Relaxed structures from a DFT study of these cases:
- C on Si's site with added F near the interface of SiO2 on the polar faces of 4H-SiC
- C on Si's site near the interface of SiO2 on the polar faces of 4H-SiC

They can include metastable forms and reference structures, such as a clean host or a free molecule. Learned potentials proposed many of the starting structures, and made any amorphous part.

A periodic cell (C92FH8O63Si119, charge +1), relaxed in r2SCAN:
283
Lattice="11.0972 0 0 -0.4268 11.089 0 -0.8096 0.6209 25.9901" pbc="T T T"
C 4.058 4.626 0.506
C 3.169 7.613 0.623
C 7.961 1.027 0.737
C 4.924 1.629 0.659
C 0.973 5.289 0.729
C 6.157 6.851 0.698
C 8.274 9.015 0.697
C 10.851 0.098 0.761
C 1.887 2.37 0.762
C 10.016 3.037 0.786
C 7.033 3.876 0.776
C 9.184 6.053 0.813
C 0.183 8.276 0.803
C 5.304 9.806 0.781
C 2.317 10.546 0.758
Si 3.624 2.891 1.238
Si 2.754 5.843 1.168
Si 6.595 2.162 1.345
Si 5.738 5.117 1.288
Si 7.854 7.308 1.345
Si 4.878 8.073 1.326
Si 1.896 8.805 1.338
Si 7.035 10.308 1.267
Si 1.46 0.648 1.374
Si 0.607 3.566 1.381
Si 8.739 4.303 1.385
Si -0.225 6.573 1.433
Si 9.982 9.486 1.371
Si 4.032 11.031 1.359
Si 9.635 1.35 1.492
C 2.756 5.831 3.129
C 6.597 2.137 3.238
C 3.623 2.888 3.17
C 5.734 5.098 3.195
C 7.879 7.304 3.234
C 4.883 8.057 3.217
C 1.909 8.791 3.232
C 7.037 10.296 3.193
C 4.038 11.022 3.242
C 1.472 0.654 3.259
C 9.606 1.371 3.331
C 0.624 3.596 3.264
C 8.74 4.342 3.263
C -0.218 6.559 3.291
C 10.002 9.505 3.26
Si 5.316 3.376 3.843
Si 2.346 4.115 3.821
Si 4.455 6.325 3.819
Si 1.502 7.059 3.847
Si 6.597 8.555 3.832
Si 6.175 0.413 3.856
Si 3.188 1.166 3.852
Si 0.214 1.881 3.916
Si 8.303 2.617 3.885
Si 10.45 4.83 3.887
Si 7.443 5.579 3.852
Si 9.583 7.788 3.888
Si 3.612 9.292 3.86
Si 0.622 10.012 3.874
Si 8.729 10.734 3.897
C 2.354 4.115 5.742
C 4.466 6.326 5.733
C 1.503 7.061 5.75
C 6.6 8.545 5.742
C 6.176 0.399 5.755
C 3.19 1.16 5.76
C 0.207 1.883 5.795
C 8.305 2.614 5.769
C 5.324 3.372 5.755
C 10.453 4.835 5.769
C 7.452 5.579 5.753
C 9.586 7.788 5.782
C 3.618 9.286 5.764
C 0.626 10.016 5.774
C 8.727 10.735 5.787
Si 1.487 0.656 6.398
Si 9.585 1.378 6.382
Si 6.595 2.12 6.372
Si 3.624 2.88 6.385
Si 0.65 3.615 6.377
Si 8.741 4.342 6.366
Si 5.745 5.103 6.374
Si 2.775 5.836 6.383
Si -0.206 6.563 6.367
Si 7.866 7.305 6.377
Si 4.899 8.046 6.362
Si 1.914 8.787 6.38
Si 10.017 9.513 6.4
Si 7.017 10.258 6.398
Si 4.042 11.013 6.382
C 8.752 4.335 8.246
C -0.194 6.569 8.247
C 1.484 0.661 8.293
C 9.584 1.369 8.259
C 6.592 2.105 8.257
C 3.631 2.873 8.291
C 0.663 3.617 8.26
C 5.752 5.108 8.285
C 2.783 5.844 8.3
C 7.862 7.304 8.279
C 4.902 8.045 8.268
C 1.916 8.794 8.278
C 10.021 9.514 8.292
C 7.009 10.251 8.309
C 4.035 11.009 8.287
Si 10.06 3.082 8.846
Si 7.023 3.828 8.833
Si 9.188 6.084 8.827
Si 7.88 0.893 8.913
Si 4.898 1.633 8.939
Si 1.926 2.39 8.922
Si 4.056 4.593 8.921
Si 1.075 5.337 8.905
Si 3.209 7.588 8.899
Si 0.218 8.284 8.905
Si 8.308 9.02 8.911
Si 5.283 9.758 8.907
Si 2.332 10.52 8.913
Si -0.657 11.248 8.907
Si 6.158 6.834 8.951
C 10.091 3.054 10.708
C 7.043 3.782 10.679
C 9.226 6.068 10.672
C 7.868 0.851 10.822
C 1.934 2.398 10.831
C 4.085 4.586 10.825
C 1.12 5.35 10.812
C 3.358 7.671 10.837
C 0.249 8.274 10.81
C 8.317 8.997 10.803
C 5.207 9.606 10.845
C 2.318 10.533 10.812
C -0.658 11.246 10.801
C 4.905 1.604 10.883
C 6.21 6.785 10.99
Si 8.782 4.306 11.107
C 4.687 8.252 11.341
Si 1.466 0.679 11.416
Si 5.832 4.982 11.396
Si 2.846 5.865 11.436
Si -0.198 6.537 11.412
Si 7.988 7.244 11.411
Si 10.036 9.518 11.403
Si 6.995 10.192 11.428
Si 9.594 1.381 11.455
Si 6.632 2.107 11.47
Si 3.622 2.88 11.51
Si 0.645 3.613 11.455
Si 1.935 8.835 11.457
Si 3.986 10.97 11.513
C 5.426 7.547 12.383
C 8.805 4.276 12.83
C 5.918 4.924 13.239
C 1.47 0.682 13.271
C 2.85 5.876 13.317
C -0.2 6.503 13.315
C 8.05 7.174 13.274
C 10.016 9.524 13.266
C 6.998 10.219 13.29
C 9.595 1.406 13.432
C 6.652 2.105 13.412
C 0.609 3.615 13.401
C 1.9 8.824 13.352
C 3.985 11.017 13.442
C 3.606 2.934 13.475
Si 4.677 6.196 13.671
Si 7.71 5.366 13.798
Si 6.754 8.412 13.751
Si 8.393 2.829 13.897
Si 10.249 4.759 13.862
Si 1.492 7.066 13.906
Si 9.679 7.767 13.882
Si 0.567 10.07 13.907
Si 8.712 10.731 13.925
Si 6.176 0.375 13.988
Si 3.134 1.201 13.978
Si 0.226 1.876 14.001
Si 5.392 3.346 13.997
Si 2.28 4.218 14.04
Si 3.331 9.483 14.326
F 4.686 8.573 14.402
C 8.771 4.359 15.159
O 4.916 6.244 15.326
H 1.346 7.133 15.345
O 6.989 8.436 15.421
O 9.579 7.925 15.504
O 0.547 10.277 15.543
O 8.661 10.458 15.544
O 2.912 1.046 15.601
O 5.518 3.662 15.61
O 1.98 4.566 15.634
O 5.636 11.452 15.597
O 0.416 1.718 15.667
O 2.971 9.271 15.9
Si 8.421 8.929 16.081
H 8.743 4.409 16.244
Si 1.483 0.579 16.252
Si 5.223 5.048 16.416
H 10.372 1.832 17.112
Si 2.384 5.236 17.072
O 2.359 6.854 17.093
Si 6.214 0.722 17.158
O 7.42 1.779 17.318
O 3.902 4.768 17.302
Si 2.934 8.359 17.266
O 6.289 5.417 17.572
O 4.848 1.404 17.717
O 8.599 8.914 17.657
O 4.463 8.254 17.768
O 1.21 11.512 17.842
O 6.087 10.395 17.892
O 9.985 1.55 17.951
O 1.521 4.65 18.301
O 1.982 9.088 18.337
Si 8.571 2.167 18.392
O 8.687 3.792 18.504
O 8.898 6.504 18.71
Si 5.511 9.092 18.669
Si 8.3 7.996 18.946
Si 4.546 2.243 19.079
O 6.684 8.069 19.108
Si 1.402 10.419 19.055
O 2.992 2.667 19.202
O 5.498 3.515 19.218
Si 5.862 5.086 19.154
Si 8.66 5.091 19.48
Si 1.887 3.759 19.623
H 4.785 5.94 19.644
O -0.033 10.18 19.725
O 8.136 1.47 19.787
O 4.733 9.621 19.965
O 0.523 3.058 20.148
O 7.171 5.241 20.098
O 8.99 8.642 20.24
O 4.956 1.244 20.275
O 2.435 10.824 20.254
O 9.76 4.886 20.638
Si 4.011 10.863 20.689
O 2.443 4.687 20.859
Si 10.007 9.731 20.858
Si 8.633 1.21 21.301
Si -0.519 3.634 21.268
O 9.149 10.987 21.397
O 9.539 2.494 21.712
O 1.047 6.727 21.741
O -0.293 9.022 22.075
O 7.314 1.034 22.239
Si 1.655 5.278 22.159
O 4.506 10.745 22.223
O 0.414 4.244 22.467
Si 0.175 7.645 22.753
Si 5.617 11.562 23.091
O 9.963 6.78 23.201
O 2.531 5.538 23.498
O 5.224 1.578 23.901
O 1.127 7.932 24.04
O 8.838 4.447 24.104
O 4.065 3.696 24.22
O 9.773 2.019 24.312
O 5.081 5.973 24.316
O 3.933 8.165 24.266
O 6.678 8.231 24.281
O 2.401 10.111 24.337
O 8.71 10.36 24.337
O 6.164 10.638 24.284
O 0 11.212 24.334
O 2.607 1.577 24.375
Si 9.594 5.865 24.473
Si 3.667 5.179 24.601
Si 4.05 2.209 24.771
Si 5.32 7.499 24.817
Si 2.438 8.552 24.759
Si 7.314 9.659 24.829
Si 1.498 11.304 24.903
Si 9.634 11.611 24.882
Si 8.807 3.107 25.044
O 7.46 2.119 25.331
O -0.088 5.655 25.288
O 8.555 6.754 25.356
H 1 3.004 25.656
H 6.255 4.483 25.67
H -0.645 8.849 25.698
H 4.464 10.439 25.678

A periodic cell (C92FH8O63Si119, charge +2, net moment 1 μB), relaxed in r2SCAN:
283
Lattice="11.0972 0 0 -0.4268 11.089 0 -0.8096 0.6209 25.9901" pbc="T T T"
C 4.061 4.634 0.483
C 4.926 1.636 0.627
C 3.173 7.623 0.608
C 10.849 0.107 0.742
C 7.96 1.037 0.71
C 1.883 2.379 0.737
C 0.97 5.297 0.704
C 6.16 6.86 0.677
C 8.278 9.021 0.682
C 2.316 10.556 0.734
C 10.011 3.047 0.763
C 7.033 3.886 0.753
C 9.182 6.061 0.794
C 0.182 8.284 0.78
C 5.303 9.814 0.758
Si 2.753 5.851 1.136
Si 3.623 2.898 1.203
Si 7.035 10.319 1.234
Si 1.457 0.656 1.347
Si 6.594 2.171 1.315
Si 5.738 5.127 1.26
Si 7.855 7.316 1.323
Si 4.879 8.082 1.299
Si 1.895 8.814 1.31
Si 9.983 9.494 1.348
Si 4.031 11.041 1.328
Si 0.602 3.575 1.354
Si 8.737 4.311 1.363
Si -0.226 6.581 1.408
Si 9.632 1.361 1.466
C 3.617 2.896 3.139
C 2.748 5.839 3.103
C 1.466 0.664 3.237
C 6.595 2.148 3.211
C 0.616 3.605 3.242
C 8.735 4.351 3.244
C 5.729 5.106 3.171
C 7.877 7.313 3.213
C 4.88 8.069 3.191
C 1.902 8.801 3.208
C 10.001 9.516 3.239
C 7.037 10.31 3.165
C 4.034 11.035 3.214
C 9.602 1.385 3.31
C -0.223 6.567 3.27
Si 6.172 0.427 3.824
Si 3.182 1.176 3.819
Si 5.309 3.38 3.806
Si 2.338 4.12 3.786
Si 7.438 5.589 3.821
Si 4.447 6.335 3.78
Si 1.495 7.068 3.817
Si 6.597 8.571 3.792
Si 3.604 9.307 3.819
Si 0.618 10.023 3.848
Si 0.21 1.891 3.892
Si 8.298 2.628 3.863
Si 10.444 4.839 3.865
Si 9.582 7.8 3.859
Si 8.73 10.748 3.866
C 6.172 0.415 5.729
C 3.179 1.17 5.731
C 5.311 3.37 5.72
C 2.341 4.116 5.711
C 7.441 5.591 5.728
C 4.453 6.339 5.698
C 1.49 7.068 5.73
C 6.599 8.568 5.701
C 3.603 9.307 5.722
C 0.202 1.893 5.779
C 8.298 2.629 5.757
C 10.442 4.846 5.758
C 9.585 7.803 5.759
C 0.621 10.025 5.76
C 8.734 10.754 5.757
Si 5.726 5.097 6.309
Si 2.759 5.83 6.328
Si 7.864 7.326 6.32
Si 4.889 8.077 6.287
Si 1.908 8.796 6.342
Si 4.033 11.031 6.342
Si 1.483 0.665 6.378
Si 9.582 1.394 6.365
Si 6.587 2.132 6.353
Si 3.61 2.884 6.352
Si 0.638 3.622 6.357
Si 8.728 4.357 6.352
Si -0.22 6.572 6.352
Si 10.012 9.528 6.379
Si 7.027 10.282 6.352
C 8.728 4.361 8.248
C 5.717 5.096 8.216
C -0.22 6.58 8.25
C 7.856 7.335 8.23
C 4.892 8.08 8.193
C 7.035 10.287 8.248
C 4.029 11.028 8.244
C 1.483 0.66 8.284
C 9.583 1.393 8.252
C 6.582 2.125 8.255
C 3.61 2.874 8.268
C 0.645 3.624 8.25
C 2.755 5.825 8.251
C 1.913 8.794 8.267
C 10.016 9.527 8.284
Si 6.146 6.822 8.733
Si 10.04 3.108 8.843
Si 6.994 3.853 8.82
Si 9.15 6.115 8.826
Si 3.201 7.551 8.753
Si 5.326 9.821 8.85
Si 7.883 0.92 8.906
Si 4.883 1.647 8.924
Si 1.907 2.392 8.909
Si 4.024 4.584 8.884
Si 1.044 5.341 8.889
Si 0.206 8.295 8.894
Si 8.294 9.055 8.888
Si 2.346 10.524 8.895
Si -0.661 11.265 8.898
C 10.049 3.115 10.714
C 6.976 3.866 10.685
C 9.102 6.152 10.693
C 5.964 6.857 10.726
C 5.388 10.05 10.695
C 7.9 0.945 10.837
C 1.899 2.394 10.827
C 4.015 4.561 10.817
C 1.044 5.351 10.815
C 3.383 7.492 10.751
C 0.258 8.284 10.802
C 8.29 9.048 10.803
C 2.355 10.509 10.8
C -0.665 11.27 10.799
C 4.876 1.658 10.873
C 4.721 7.367 10.862
Si 8.724 4.367 11.119
Si 1.47 0.664 11.417
Si 5.715 4.996 11.427
Si -0.271 6.571 11.415
Si 7.848 7.356 11.445
Si 10.037 9.542 11.405
Si 9.601 1.439 11.466
Si 6.604 2.158 11.464
Si 3.583 2.864 11.513
Si 0.6 3.611 11.467
Si 2.749 5.734 11.488
Si 1.951 8.827 11.461
Si 7.045 10.304 11.482
Si 4.028 11.008 11.51
F 5.031 8.515 12.505
C 8.731 4.35 12.844
C 1.484 0.677 13.271
C 5.804 5.102 13.288
C -0.287 6.537 13.311
C 7.862 7.29 13.342
C 1.926 8.787 13.329
C 10.025 9.558 13.268
C 9.594 1.463 13.444
C 6.621 2.184 13.394
C 0.566 3.63 13.419
C 2.791 5.865 13.363
C 7.032 10.281 13.394
C 4.022 10.984 13.443
C 3.578 2.924 13.476
Si 7.637 5.436 13.84
Si 8.358 2.882 13.905
Si 10.193 4.793 13.874
Si 1.421 7.068 13.923
Si 9.611 7.827 13.877
C 4.93 8.117 13.925
Si 0.618 10.053 13.898
Si 6.172 0.441 14.014
Si 3.162 1.153 13.991
Si 0.235 1.875 14.019
Si 5.343 3.402 13.992
Si 4.54 6.27 14.03
Si 8.754 10.793 13.968
Si 2.24 4.188 14.073
Si 6.739 8.573 14.197
Si 3.496 9.295 14.271
C 8.717 4.407 15.175
H 1.293 7.121 15.372
O 9.627 7.968 15.504
O 0.653 10.218 15.536
O 6.053 0.454 15.621
O 2.958 1.017 15.615
O 5.518 3.597 15.614
O 4.761 6.09 15.635
O 8.838 10.55 15.597
O 0.454 1.667 15.671
O 1.991 4.497 15.673
O 7.138 8.601 15.781
O 3.143 9.056 15.845
Si 8.653 9.058 16.238
Si 1.535 0.534 16.262
H 8.699 4.444 16.261
Si 5.171 4.839 16.602
H 10.42 1.824 17.129
Si 2.381 5.101 17.149
O 2.441 6.719 17.148
Si 6.221 0.788 17.191
O 7.466 1.806 17.324
Si 3.015 8.236 17.267
O 3.848 4.492 17.45
O 6.264 5.224 17.708
O 4.894 1.526 17.766
O 4.527 8.194 17.817
O 8.934 9.002 17.793
O 1.248 11.452 17.848
O 6.056 10.439 17.897
O 10.026 1.546 17.965
O 2.008 9.017 18.249
O 1.464 4.529 18.342
Si 8.618 2.175 18.408
O 8.736 3.798 18.526
O 8.968 6.507 18.722
Si 5.583 9.084 18.659
Si 8.438 8.018 18.989
O 6.823 8.109 18.991
Si 1.446 10.322 19.034
Si 4.547 2.222 19.199
O 2.976 2.574 19.324
Si 5.89 5.038 19.326
O 5.456 3.499 19.516
Si 8.723 5.097 19.504
Si 1.861 3.676 19.689
O 0.015 10.095 19.718
O 8.161 1.463 19.786
H 4.854 5.971 19.76
O 4.852 9.533 20.011
O 0.512 2.971 20.238
O 7.252 5.243 20.168
O 2.498 10.672 20.229
O 4.984 1.132 20.295
O 9.031 8.602 20.356
O 9.831 4.892 20.649
Si 4.059 10.748 20.706
O 2.416 4.663 20.875
Si 10.062 9.729 20.891
Si 8.644 1.199 21.304
Si -0.524 3.616 21.324
O 9.218 11.015 21.378
O 9.482 2.518 21.746
O 1.043 6.723 21.745
O -0.229 9.06 22.122
O 7.321 0.966 22.22
Si 1.642 5.273 22.173
O 4.519 10.657 22.253
O 0.408 4.24 22.517
Si 0.189 7.649 22.763
Si 5.616 11.529 23.083
O 9.958 6.804 23.19
O 2.535 5.545 23.495
O 5.214 1.573 23.844
O 8.826 4.461 24.081
O 1.136 7.907 24.058
O 4.085 3.703 24.197
O 2.608 1.585 24.349
O 9.77 2.031 24.302
O 5.09 5.983 24.297
O 3.939 8.176 24.251
O 6.682 8.245 24.255
O 2.39 10.112 24.313
O 8.713 10.368 24.316
O 6.167 10.659 24.316
O -0.003 11.229 24.312
Si 9.585 5.876 24.451
Si 3.679 5.184 24.582
Si 4.057 2.211 24.733
Si 2.444 8.557 24.745
Si 5.327 7.51 24.793
Si 7.321 9.664 24.816
Si 1.497 11.313 24.876
Si 9.632 11.621 24.862
Si 8.798 3.121 25.02
O 7.447 2.138 25.306
O -0.1 5.654 25.269
O 8.547 6.764 25.339
H 0.991 3.011 25.631
H 6.258 4.496 25.648
H -0.649 8.856 25.675
H 4.46 10.445 25.656

A periodic cell (C92FH8O63Si119, charge +3), relaxed in r2SCAN:
283
Lattice="11.0972 0 0 -0.4268 11.089 0 -0.8096 0.6209 25.9901" pbc="T T T"
C 4.055 4.636 0.473
C 4.925 1.639 0.619
C 3.174 7.628 0.593
C 10.851 0.11 0.73
C 7.965 1.044 0.687
C 1.882 2.386 0.728
C 10.009 3.045 0.749
C 7.028 3.885 0.74
C 0.958 5.288 0.671
C 6.166 6.861 0.664
C 8.282 9.026 0.67
C 5.302 9.819 0.744
C 2.317 10.564 0.722
C 9.195 6.051 0.757
C 0.189 8.29 0.765
Si 2.755 5.869 1.137
Si 3.62 2.907 1.205
Si 7.026 10.328 1.229
Si 1.455 0.664 1.347
Si 6.581 2.176 1.315
Si 5.732 5.134 1.258
Si 7.847 7.339 1.324
Si 4.877 8.092 1.295
Si 1.9 8.829 1.308
Si 9.979 9.508 1.348
Si 4.027 11.05 1.326
Si 0.59 3.572 1.359
Si 8.73 4.307 1.359
Si -0.225 6.61 1.416
Si 9.631 1.364 1.466
C 3.619 2.899 3.135
C 2.744 5.841 3.09
C 1.468 0.67 3.23
C 6.598 2.148 3.202
C 0.616 3.609 3.236
C 8.736 4.355 3.232
C 5.73 5.106 3.159
C 7.885 7.313 3.199
C 4.881 8.07 3.179
C 1.904 8.806 3.197
C 10.005 9.52 3.23
C 7.04 10.313 3.152
C 4.037 11.037 3.206
C 9.603 1.388 3.303
C -0.221 6.569 3.257
Si 6.169 0.43 3.832
Si 3.182 1.182 3.827
Si 5.306 3.386 3.814
Si 2.338 4.126 3.796
Si 7.435 5.593 3.827
Si 4.446 6.338 3.782
Si 1.5 7.079 3.826
Si 6.594 8.577 3.796
Si 3.604 9.313 3.825
Si 0.209 1.896 3.9
Si 8.297 2.633 3.868
Si 10.441 4.843 3.87
Si 9.582 7.812 3.868
Si 0.62 10.032 3.855
Si 8.728 10.755 3.872
C 6.175 0.417 5.726
C 3.184 1.173 5.73
C 5.315 3.376 5.717
C 2.343 4.121 5.71
C 7.444 5.595 5.719
C 4.453 6.333 5.679
C 1.493 7.072 5.722
C 9.59 7.807 5.748
C 6.601 8.566 5.687
C 3.606 9.306 5.712
C 0.202 1.898 5.777
C 8.299 2.632 5.751
C 10.443 4.85 5.75
C 0.624 10.031 5.751
C 8.733 10.755 5.754
Si 5.732 5.105 6.329
Si 2.765 5.837 6.35
Si 7.871 7.326 6.334
Si 4.889 8.062 6.288
Si 1.486 0.668 6.387
Si 9.583 1.396 6.376
Si 6.591 2.135 6.365
Si 3.616 2.887 6.368
Si 0.641 3.627 6.37
Si 8.73 4.361 6.362
Si -0.214 6.576 6.362
Si 1.912 8.798 6.357
Si 10.019 9.531 6.386
Si 7.027 10.277 6.36
Si 4.038 11.026 6.353
C 8.729 4.365 8.242
C 5.725 5.112 8.217
C -0.214 6.585 8.243
C 7.864 7.338 8.215
C 4.892 8.062 8.154
C 4.035 11.022 8.249
C 1.483 0.671 8.277
C 9.576 1.394 8.252
C 6.584 2.13 8.253
C 3.618 2.881 8.271
C 0.646 3.633 8.252
C 2.764 5.839 8.254
C 1.914 8.8 8.252
C 10.02 9.534 8.275
C 7.026 10.28 8.252
Si 6.992 3.864 8.837
Si 9.157 6.121 8.833
Si 6.158 6.841 8.804
Si 3.21 7.569 8.823
Si 5.314 9.773 8.815
Si 7.872 0.912 8.914
Si 4.889 1.639 8.932
Si 1.913 2.401 8.919
Si 10.039 3.111 8.854
Si 4.038 4.6 8.902
Si 1.059 5.353 8.907
Si 0.216 8.3 8.902
Si 8.304 9.047 8.895
Si 2.339 10.522 8.901
Si -0.658 11.268 8.905
C 10.043 3.108 10.717
C 6.959 3.893 10.694
C 9.115 6.154 10.69
C 6.003 6.985 10.735
C 5.266 9.564 10.711
C 7.846 0.888 10.831
C 1.908 2.412 10.821
C 4.039 4.582 10.812
C 1.081 5.381 10.818
C 3.422 7.622 10.758
C 0.261 8.293 10.798
C 8.32 9.05 10.795
C 2.328 10.529 10.793
C -0.665 11.28 10.792
C 4.891 1.592 10.865
C 4.894 8.045 10.871
Si 8.713 4.378 11.121
Si 1.471 0.683 11.415
Si 5.718 5.148 11.405
Si -0.26 6.579 11.414
Si 7.819 7.361 11.425
Si 1.987 8.814 11.441
Si 10.045 9.547 11.403
Si 9.576 1.42 11.467
Si 6.595 2.167 11.462
Si 3.604 2.871 11.507
Si 0.613 3.638 11.467
Si 2.834 5.861 11.456
Si 6.998 10.208 11.464
Si 4.021 10.914 11.49
F 5.006 8.411 12.649
C 8.736 4.347 12.844
C 1.484 0.677 13.263
C 5.807 5.116 13.3
C -0.279 6.537 13.309
C 1.928 8.789 13.333
C 10.027 9.557 13.259
C 9.59 1.454 13.434
C 6.623 2.175 13.383
C 0.572 3.631 13.411
C 2.811 5.874 13.362
C 7.873 7.291 13.351
C 7.012 10.247 13.385
C 4.025 10.95 13.43
C 3.59 2.916 13.458
Si 7.638 5.442 13.845
Si 8.357 2.882 13.903
Si 10.197 4.796 13.874
Si 1.431 7.068 13.924
Si 9.615 7.826 13.878
Si 0.619 10.049 13.892
Si 6.166 0.429 14.005
Si 3.168 1.145 13.971
Si 0.237 1.876 14.014
Si 5.351 3.404 13.978
Si 8.747 10.782 13.955
Si 2.253 4.195 14.055
Si 4.534 6.24 14.098
C 4.923 8.075 14.09
Si 6.746 8.548 14.243
Si 3.477 9.28 14.319
C 8.723 4.403 15.174
H 1.3 7.11 15.374
O 9.661 7.982 15.505
O 0.635 10.226 15.528
O 6.045 0.451 15.614
O 2.968 1.001 15.596
O 5.521 3.546 15.608
O 8.835 10.555 15.585
O 0.464 1.673 15.665
O 2.011 4.483 15.662
O 4.735 6.014 15.695
O 7.171 8.593 15.817
O 3.087 9.069 15.888
Si 1.542 0.531 16.25
Si 8.688 9.065 16.244
H 8.707 4.436 16.261
Si 5.164 4.755 16.63
H 10.43 1.822 17.12
Si 2.387 5.065 17.149
Si 6.216 0.794 17.183
O 2.447 6.684 17.172
O 7.475 1.797 17.313
Si 2.994 8.213 17.29
O 3.836 4.417 17.477
O 6.26 5.144 17.732
O 4.905 1.556 17.768
O 4.516 8.188 17.817
O 8.969 9.014 17.801
O 1.269 11.434 17.835
O 6.03 10.447 17.899
O 10.038 1.551 17.96
O 1.454 4.49 18.335
O 1.981 8.975 18.284
Si 8.625 2.173 18.393
O 8.74 3.796 18.526
Si 5.578 9.079 18.648
O 8.965 6.51 18.723
Si 8.444 8.025 18.981
O 6.831 8.116 18.968
Si 1.442 10.31 19.029
Si 4.542 2.213 19.216
Si 5.884 5.016 19.35
O 2.964 2.536 19.354
Si 8.719 5.098 19.496
O 5.428 3.491 19.593
Si 1.851 3.648 19.684
O 0.004 10.122 19.716
O 8.167 1.462 19.775
H 4.862 5.974 19.762
O 4.857 9.505 20.018
O 7.255 5.234 20.179
O 2.494 10.652 20.229
O 4.991 1.102 20.289
O 0.502 2.954 20.253
O 9.026 8.608 20.359
O 9.83 4.897 20.645
Si 4.056 10.722 20.693
O 2.401 4.646 20.872
Si 10.053 9.743 20.879
Si 8.637 1.205 21.293
Si -0.538 3.616 21.317
O 9.211 11.022 21.393
O 1.049 6.726 21.738
O 9.462 2.528 21.757
O -0.229 9.075 22.115
O 7.315 0.968 22.217
Si 1.63 5.266 22.157
O 4.507 10.642 22.251
O 0.385 4.251 22.522
Si 0.194 7.665 22.735
Si 5.607 11.518 23.059
O 9.956 6.818 23.172
O 2.519 5.535 23.493
O 5.213 1.554 23.85
O 1.134 7.916 24.046
O 8.814 4.466 24.076
O 4.107 3.706 24.197
O 3.945 8.186 24.243
O 2.6 1.602 24.346
O 9.764 2.029 24.297
O 5.089 5.986 24.289
O 6.702 8.23 24.258
O 2.4 10.123 24.31
O 8.719 10.361 24.312
O 6.163 10.649 24.301
O 0 11.229 24.303
Si 9.581 5.878 24.406
Si 3.677 5.184 24.559
Si 4.058 2.212 24.717
Si 2.446 8.565 24.721
Si 5.329 7.512 24.774
Si 7.322 9.666 24.796
Si 9.635 11.618 24.844
Si 1.499 11.322 24.859
Si 8.794 3.119 25.003
O 7.439 2.137 25.3
O -0.115 5.702 25.267
O 8.567 6.769 25.338
H 0.989 3.022 25.622
H 6.252 4.489 25.634
H 4.462 10.45 25.641
H -0.643 8.859 25.66
